Simulation summary

[DFT-PBEsol] Ga4N3As in P3m1, No. 156 (remark: doubtful): density of electronic states g(E) within roughly 0.2 eV on either side of the Fermi level = 0.108 states/eV per atom
[DFT-PBE] MnIr in P4/mmm, No. 123: net spin moment = 0.00 μB/atom
[DFT-PBE] AsSbI6, ultrathin sheet: lowest optical phonon frequency at Γ (imaginary shown as negative) = 23.63 cm^-1
[PET-OMat-S+D3(BJ) (machine-learned potential)] Mo4SSe7 in Cm, +1.6% uniaxial strain along [010]: average volume per atom = 19.6 Å3/atom
[DFT (LDA)] Ga3AlSb4 in P-43m, No. 215 (remark: doubtful: it includes the strain energy of another functional's geometry): formation energy per atom = -0.12 eV/atom
[DFT (r2SCAN)] AlNbTi2C2 in P3m1, No. 156, at 3 GPa: computed electronic band gap = 0.00 eV
[SevenNet-l3i5 (machine-learned potential)] SnZrCa2O6 in P4/mmm, No. 123: formation energy per atom = -2.58 eV/atom
[DFT (r2SCAN)] Ni4SiGe3 in Pm, No. 6: average volume per atom = 12.9 Å3/atom
[DFT-PBEsol] Y2PF3 in Cmmm, No. 65: Voigt–Reuss–Hill shear modulus = 24.50 GPa, Hill-averaged Young's modulus = 65.49 GPa, Poisson's ratio (Hill) = 0.337, longitudinal sound velocity vl (polycrystalline) = 5.617 km s⁻¹, vt (polycrystal) = 2.788 km s⁻¹
[DFT-PBE] CaBaF2Cl2 in R-3m, No. 166, at 2 GPa: electron band mass = 0.97 m_e
[DFT-PBE] wurtzite CdS, +2.25% shear strain between [11-20] and [0001]: electron band mass = 0.12 m_e [measured: unstrained CdS (P63mc): electron mass 0.2 m_e (300 K)]
[PW91] CdAs2 in I4122, +3% biaxial strain in the (001) plane: average volume per atom = 27.7 Å3/atom
[DFT-PBE] WP2 in C2/m, at 6 GPa: density of electronic states g(E) within roughly 0.2 eV on either side of the Fermi level = 0.271 states/eV per atom
[rev-vdW-DF2] Li2O in Pn-3m, No. 224 (remark: doubtful: the cell is unstable against strain in DFT): elastic constant C11 = 45.42 GPa, elastic constant C12 = 54.48 GPa, elastic constant C44 = 31.25 GPa
[DFT-PBE] WMoO6 in Amm2, at 6 GPa: lattice parameter along the a axis = 7.399 angstrom, cell length b = 5.462 angstrom, cell parameter along the c axis = 5.487 angstrom, density = 5.628 g/cm3, avg. NN distance rNN = 1.796 angstrom, smallest first-neighbour distance of oxygen = 1.739 angstrom
[DFT-PBE] SnGeO2, ultrathin sheet, +2.4% uniaxial strain along a shortest lattice vector: lattice parameter along the a axis = 5.177 angstrom, cell length b = 5.501 angstrom, avg. NN distance rNN = 1.997 angstrom, separation of the outermost nuclei along the surface normal = 2.541 angstrom, distance from Ge to its farthest first-shell neighbor = 1.984 angstrom, in-plane lateral strain = 0.341 %